Simulation summary

formula; space group; case; method; remark; result
gas-phase dissociative ionization e⁻ + AuMe(C2H4) → AuMe + C2H4⁺ + 2 e⁻; -; -; PBE0-D3(BJ)//ωB97X-D3(BJ); not checked against measurements; thermodynamic threshold energy at 0 K 11.47 eV
ZrBeSi; P6₃/mmc; r2SCAN-optimized geometry; LAK; -; "ρ₀λ product along a (constant mean free path approximation) 43.7 ×10⁻¹⁶ Ω m²; ρ₀λ product along c (constant mean free path approximation) 41.5 ×10⁻¹⁶ Ω m²; resistivity times electron mean free path (same λ for all states, from the directional mean of the conductivity) 43.0 ×10⁻¹⁶ Ω m²"